Calculated properties

r2SCAN+D4 run on Ac2PtBiSb in P-6m2 finished: net spin moment = 0.00 μB per atom